Computed values

Within TPSS, γ-Ge3N4 (Fd-3m) is found to have a computed VBM–CBM gap of 2.36 eV.